Computed values

## Ni2Si (space group Pnma), anti-site disordering, LRO parameter 0.91, ordered = 1, random = 0
LDA on PBEsol geometries results
N(EF): 0.47 states/(eV atom)
energy per atom relative to the perfect crystal: 0.067 eV per atom

## CoSi2 (space group Fm-3m), randomly distributed substitutional C on Si sites, defect-to-lattice-site ratio 12.1:100, corresponding to 18% of the silicon positions
r²SCAN on PBEsol geometries results
remark: the lattice partly rebuilt itself on relaxing; not fully relaxed
N(EF): 0.27 states/(eV atom)